Computed values

At the r2SCANh level, Ta2AsPO10 (space group C2) (remark: doubtful: it includes the strain energy of another functional's geometry) shows a ΔE_mix vs. C2/c TaPO5 and C2/c TaAsO5 of 4.158 meV atom⁻¹.